Task: estimate the DFT-PBE result for monoclinic ZrO2 (+2% [001] uniaxial strain) (remark: doubtful).
Answer: reciprocal of the direction-averaged inverse hole effective mass 2.551 m₀

Task: estimate the WC result for ordered Cd0.5Zn0.5In2O4 (No. 216) (at a pressure of 20 GPa) (remark: doubtful).
Answer: reciprocal of the direction-averaged inverse hole effective mass 1.627 m₀

Task: estimate the DFT (LDA) result for Cs2NaLaCl6 (P4/mmm) (at 2 GPa) (remark: doubtful).
Answer: reciprocal of the direction-averaged inverse hole effective mass 3.383 m₀

Q: What does DFT-PBE give for ordered Cd0.5Mg1.5SnO4 (No. 44) (applied [010]–[100] shear of +2.25%) (remark: doubtful)?
A: The reciprocal of the direction-averaged inverse hole effective mass is 1.206 m₀.

Task: estimate the RPBE result for ordered WSe1.25Te0.75 (No. 156).
Answer: reciprocal of the direction-averaged inverse hole effective mass 0.944 m₀

Task: estimate the DFT (LDA) result for Ga5Al3Se6S2 (P3m1).
Answer: reciprocal of the direction-averaged inverse hole effective mass 0.308 m₀

Q: What does DFT-PBE give for KAlF4 (I-4m2)?
A: The reciprocal of the direction-averaged inverse hole effective mass is 4.200 m₀, the G_Hill is 4.55 GPa, the Young's modulus E in the Hill approximation is 12.57 GPa, the C11 is 30.95 GPa and the C12 is 22.27 GPa.

Q: What does DFT-PBEsol give for ZnGe3O7 (C2)?
A: The reciprocal of the direction-averaged inverse hole effective mass is 1.562 m₀.

Q: What does DFT (LDA) give for ordered Mg0.5Zn0.5F2 (No. 65)?
A: The reciprocal of the direction-averaged inverse hole effective mass is 1.984 m₀.

Q: What does DFT-PBE give for ferroelectric orthorhombic HfO2 (+2% [100] uniaxial strain)?
A: The reciprocal of the direction-averaged inverse hole effective mass is 2.071 m₀, the elastic strain energy is 3.573 meV atom⁻¹ and the uniaxial tensile stress (negative in compression) is 5.110 GPa.

Q: What does DFT-PBE give for GaInO3 (No. 8) (remark: doubtful)?
A: The reciprocal of the direction-averaged inverse hole effective mass is 4.342 m₀.

Task: estimate the BLYP result for ordered Sn0.25Si0.25Ge0.5O2 (No. 2).
Answer: reciprocal of the direction-averaged inverse hole effective mass 1.491 m₀

Q: What does DFT-PBEsol give for ordered MgSe0.8Te0.2 (No. 119)?
A: The reciprocal of the direction-averaged inverse hole effective mass is 0.709 m₀.

Task: estimate the r2SCAN+D3(BJ) result for CrI2 (No. 4) (ε_biax = +4.5% in the (010) plane) (remark: doubtful).
Answer: reciprocal of the direction-averaged inverse hole effective mass 2.165 m₀

Task: estimate the DFT (r2SCAN) result for ordered Zr0.5Ti0.5NCl (No. 25) (remark: doubtful).
Answer: reciprocal of the direction-averaged inverse hole effective mass 0.511 m₀

Task: estimate the PBE+D3(BJ) result for 8H-SiC (under biaxial strain of +1.5% in the (0001) plane, other dimensions fixed).
Answer: reciprocal of the direction-averaged inverse hole effective mass 0.504 m₀
Measurements on unstrained SiC (4H, P63mc) find a hole mass of 1 m_e (density-of-states).